{"compound": "encounter complex for gas-phase conversion of SiH3Br and AlH3 into SiH4 and AlH2Br by ligand exchange", "system": "singlet", "method": "ωB97X-D3(BJ)", "Si–Br separation for the bond that undergoes scission in the reaction [Å]": 2.26, "Si–Br Mayer BO (bond cleaved in the reaction)": 0.98, "Al–H separation for the bond that undergoes scission in the reaction [Å]": 1.60, "Al–H Mayer BO (bond cleaved in the reaction)": 0.91, "Si–H distance (bond formed in the reaction) [Å]": 2.87, "MBO(Si–H) for the bond formed during the reaction": 0.04}